DFT results

When InAl2N3 in Cm is calculated with DFT (r2SCAN), the lattice parameter a is 12.00 Å, the lattice parameter b is 9.698 Å and the c-axis length is 7.715 Å.

When As4GaIn5PSb in No. 6 is calculated with DFT (PBE), the excess enthalpy over a mechanical mixture of Pm In5GaP2As4 and Pm In5GaSb2As4 is 18.34 meV per atom.

When Mo2Ta2W in No. 69 is calculated with EAM (force field), the Voigt–Reuss–Hill shear modulus is 100.3 GPa, the Young's modulus (Voigt–Reuss–Hill average) is 264.7 GPa, the isotropic Poisson ratio (VRH) is 0.320, the polycrystalline longitudinal sound velocity is 5.061 km/s, the polycrystalline shear wave velocity is 2.603 km/s and the Debye temperature from elastic constants is 340.5 K.

When Fe2MgO3 in No. 139 is calculated with PET-OMat-S (machine-learned potential), the mean atomic volume is 10.3 Å³/atom.

We ran MACE-MPA-0+D3(BJ) (machine-learned potential) on a neutral V_Mg center in β-Cl2Mg (supercell size: 27 atoms, chemical potential limit: Mg-rich) and found that its E_f is 7.28 eV.

When a Cl_O center in a sheet of BrOV (12.5% Cl substitution) is calculated with DFT (PBEsol), the DOS near EF (about ±0.4 eV) is 0.722 states/eV per atom, the spin polarization around the Fermi energy is 97.97 %, the total spin moment per cell is 17 μ_B and the largest single-site spin moment (m_max) is 1.607 μ_B.

We ran PET-OMat-S (machine-learned potential) on the (10-10) Pb4S3Se surface in No. 166 (3.6 Å thick layer) and found that its surface energy γ is 0.36 J m⁻².

We ran PBE+D3(BJ) on a freestanding sheet of Se2Ta in No. 12 (1L) and found that its DOS near EF (about ±0.2 eV) is 0.531 states/eV per atom.